Simulation summary

ordered LaIr$_{2}$Ge$_{1.5}$Si$_{0.5}$ (space group C222), substitutional gallium impurity at the germanium site (4-fold site), substituted fraction x = 1/9 | DFT (r2SCAN) | N(E) within ~0.4 eV of E$_{F}$: 0.508 states/eV per atom
Ni$_{3}$AuO (space group Pm$\bar{3}$m) | DFT (LDA) | N(E) within ~0.4 eV of E$_{F}$: 1.467 states/eV per atom
Fe$_{3}$Al$_{4}$ (space group C2/m) | DFT (r2SCAN) | N(E) within ~0.4 eV of E$_{F}$: 0.400 states/eV per atom | DOS spin polarization near E$_{F}$: -29.43 % | largest atomic spin magnetic moment: 2.275 Bohr magnetons
Ba$_{2}$CaAu$_{3}$Sn$_{4}$ (space group P$\bar{4}$m2), neutral calcium-on-barium antisite defect, 30-atom supercell | DFT (r2SCAN) | N(E) within ~0.4 eV of E$_{F}$: 0.467 states/eV per atom